Simulation summary

At the r²SCAN level, rhombohedral BaUP2 (space group R-3m, No. 166) shows an energy of formation of -1.30 eV/atom.